| Compound | Space group | Theory | E$_f$ [eV atom⁻¹] |
|---|---|---|---|
| Sr$_3$Ni$_2$O$_5$ | #71 | r2SCAN meta-GGA | -2.2 |